free pair of neutral technetium and cesium atoms, putative electronic ground state
functional: scalar-relativistic r2SCAN
energy of the next electron configuration found above the lowest (1.5 Å apart): 0.04 eV
energy of the next electron configuration found above the lowest (1.6 Å apart): 0.04 eV
energy of the next electron configuration found above the lowest (1.8 Å apart): 0.30 eV
energy of the next electron configuration found above the lowest (2 Å apart): 0.45 eV
energy of the next electron configuration found above the lowest (2.2 Å apart): 0.01 eV
energy of the next electron configuration found above the lowest (2.4 Å apart): 0.12 eV

the gas-phase reaction Si(GeH3)F3 → SiF3 + GeH3
functional: a collision-limit estimate on ωB97M-V//PBE0-D3(BJ)
remark: not checked against measurements
log10 of an upper bound on the high-pressure rate constant in s⁻¹ (200 °C): -18.3
log10 of an upper bound on the high-pressure rate constant in s⁻¹ (300 °C): -12.0
log10 of an upper bound on the high-pressure rate constant in s⁻¹ (400 °C): -7.5

gas-phase dissociative electron attachment e⁻ + thd → (CH3)3CCCHC(O)C(CH3)3⁻ + O, parent molecule: the neutral radical of the 2,2,6,6-tetramethyl-3,5-heptanedionato ligand
functional: PBE0-D3(BJ)//ωB97X-D3(BJ)
remark: not checked against measurements
thermochemical threshold energy at 0 K: 3.98 eV

CH-precovered Rh(111) (4.0 CH per nm²) with adsorbed CH2CH, simulation cell of 1.01 nm² in the surface plane
functional: rev-vdW-DF2
remark: this method missed its lab check on clean surfaces
formation energy (against CH4(g) and H2(g)): 1.66 eV
change in adsorption energy from the clean surface (positive if weaker): 0.11 eV

LiCu2Si [Fm-3m], r2SCAN structure
functional: GGA-PBEsol
mean Fermi velocity: 10.9 ×10⁵ m/s

cubic In2O3, (N(O)–F(O)) defect complex, q = +1, S = 1/2, approximately C1 symmetry
functional: PBEsol on HSE06 geometries
net spin on all the F atoms: 0.01 electrons
net spin on all the In atoms: 0.00 electrons
net spin on all the N atoms: 0.76 electrons
net spin on all the O atoms: 0.22 electrons

HCO* → CO* + H* on the N-terminated ε-TaN(10-11) surface
functional: harmonic transition-state theory on optB88-vdW//rev-vdW-DF2
remark: the same calculation in rev-vdW-DF2 missed its lab check on barriers; the saddle has no imaginary mode on a rigid slab; the barrier may be too low, as DFT didn't follow the whole path
log10 of the forward rate constant in s⁻¹ (200 °C): -0.2
log10 of the forward rate constant in s⁻¹ (300 °C): 2.3
log10 of the forward rate constant in s⁻¹ (400 °C): 4.1
log10 of the backward rate constant in s⁻¹ (300 °C, per site at unit coverages): 5.4

elementary step AlF2* → AlF* + F* at the Al/Rh-terminated (110) surface of RhAl
functional: harmonic transition-state theory on optB88-vdW//rev-vdW-DF2
remark: the same calculation in rev-vdW-DF2 missed its lab check on barriers
log10 of the forward rate constant in s⁻¹ (200 °C): 4.5
log10 of the forward rate constant in s⁻¹ (300 °C): 6.0
log10 of the forward rate constant in s⁻¹ (400 °C): 7.1
log10 of the backward rate constant in s⁻¹ (300 °C, per site at unit coverages): 10.9

gas-phase dissociative ionization e⁻ + HfMeCl3 → HfMeCl2 + Cl⁺ + 2 e⁻
functional: PBE0-D3(BJ)//ωB97X-D3(BJ)
remark: not checked against measurements
thermochemical threshold energy at 0 K: 18.34 eV

monoclinic Ga2O3, Ni(i) migration, path: the lowest for long-range travel along one line, charge +1
functional: GGA-PBEsol
remark: not checked against measurements
migration barrier: 0.08 eV

gas-phase dissociation SiCl3(NEt2)⁻ → SiCl2(NEt2)⁻ + Cl
functional: ωB97M-V//ωB97X-D3(BJ)
remark: not checked against measurements
dissociation energy at 0 K: 2.61 eV

transition state of hydrogen in-diffusion at the Co–Si-terminated CoSi(100) surface, 1.3 H/nm², most stable surface site ↔ most stable subsurface site within the top 2.15 Å
functional: rev-vdW-DF2
height of H above the clean surface's top atoms: -0.83 Å
distance from H to the nearest Co: 1.53 Å
distance from H to the nearest Si: 1.71 Å
Bader charge of H: -0.42 e